Computed values

Crystal	Symmetry	Case	Method	Result
CaF2	Fm-3m	-	r2SCAN+D3(BJ)	electron effective mass 0.56 m_e
CaLaSn6	P4/mmm	-2% biaxial strain in the (110) plane	DFT (PBEsol)	cell length a 4.704 Å; unit-cell edge length c 9.206 Å; density ρ 7.268 g/cm³; ⟨d_NN⟩ 3.261 Å; d_min(Ca–first shell) 3.258 Å; longest Ca bond length in the first coordination shell 3.384 Å